Computed values

Task: estimate the r²SCAN result for O migration by the interstitial mechanism in Ti3SiC2 in P63/mmc (at rest O takes a site of C and pushes that atom out, at the highest saddle for diffusion within the (001) plane, O next to 1 Si and 1 Ti, host Si displaced off the lattice sites).
Answer: minimum O-Si distance 1.67 Å, minimum O-Ti distance 1.89 Å, O offset from the closest perfect-lattice Si position (a vacancy) 0.91 Å and O hop length 2.01 Å